First-principles data

Dissolved Ge in AuAl2 (Fm-3m, cubic) (rich limits set by the pure elements or spontaneous vacancies, ignoring other compounds) was studied in DFT-r2SCAN (remark: this method missed its lab check), where its equilibrium activation energy Q for diffusion via Al vacancies in the Au-rich limit, measured from its lowest-energy site equals 2.07 eV and its equilibrium activation energy for diffusion by the Al vacancy mechanism, relative to its most stable site (Al-rich limit) equals 3.93 eV.